Calculated properties

Task: estimate the r2SCAN+D3(BJ) result for orthorhombic tungsten molybdenum sulfide (WMo3S8) [Imm2, no. 44].
Answer: a 3.169 Å, b 24.68 Å and lattice parameter c 5.490 Å

Task: estimate the PBE result for germanium replacing aluminum in Zr2AlN MAX phase (x_Ge = 25%).
Answer: a 3.255 Å, lattice parameter c 14.28 Å, average bond length at the dopant site (12 nearest neighbors) 3.068 Å and volume change per atom -0.808 %

Q: What does PBE give for oxygen replacing nitrogen (next to 1 Hf and 3 Si) in rhombohedral Hf3Si3N8 [R-3m, no. 166] (on 1 of 16 sublattice sites)?
A: The a is 5.909 Å, the lattice parameter c is 15.29 Å, the average bond length at the dopant site (4 nearest neighbors) is 2.111 Å and the volume change per atom is 0.252 %.

Task: estimate the PBEsol result for rhombohedral Ag2BrI [R3m, no. 160].
Answer: a 4.460 Å and lattice parameter c 21.73 Å

Q: What does PBEsol give for Zr substituting for Hf in HfTa2NbN4 [P-6m2] (1 in 4)?
A: The a is 2.985 Å, the lattice parameter c is 11.04 Å, the average bond length at the dopant site (6 nearest neighbors) is 2.258 Å and the volume change per atom is 0.176 %.

Task: estimate the r2SCAN+D3(BJ) result for rhombohedral Al2Te3 (aluminum telluride) [R3, no. 146].
Answer: a 7.232 Å and lattice parameter c 20.87 Å

Q: What does PBE give for trigonal cadmium zinc telluride (Cd2ZnTe3) [P3m1, no. 156]?
A: The a is 4.576 Å, the lattice parameter c is 11.26 Å, the ρ is 5.472 g/cc, the average nearest-neighbor distance is 2.772 Å and the smallest interatomic separation is 2.679 Å.

Q: What does PBEsol give for bromine replacing selenium (3-fold site) in rhombohedral molybdenum thallium selenide (Mo6TlSe8) [R-3, no. 148] (on 1 of 16 sublattice sites)?
A: The a is 9.506 Å, the lattice parameter c is 12.10 Å, the average bond length at the dopant site (3 nearest neighbors) is 2.549 Å and the volume change per atom is 0.597 %.

Q: What does r2SCAN give for monoclinic BaSi6N8O [Cm, no. 8]?
A: The a is 10.86 Å, the b is 8.118 Å and the lattice parameter c is 4.839 Å.

Q: What does PBEsol give for monoclinic Y2HfSiO7 [Cm, no. 8]?
A: The a is 6.781 Å, the b is 9.188 Å, the lattice parameter c is 5.177 Å, the ρ is 5.205 g/cc, the average nearest-neighbor distance is 1.853 Å and the β (conventional cell) is 100.9 degrees.

Q: What does PBEsol give for Pb6SiO8 [P63mc]?
A: The a is 7.469 Å and the lattice parameter c is 12.20 Å.

Q: What does PBE give for silver replacing copper in rhombohedral copper osmium oxide (CuOsO3) [R-3c, no. 167] (on 1 of 8 sublattice sites)?
A: The a is 5.197 Å, the lattice parameter c is 13.69 Å, the average bond length at the dopant site (3 nearest neighbors) is 2.169 Å and the volume change per atom is 1.144 %.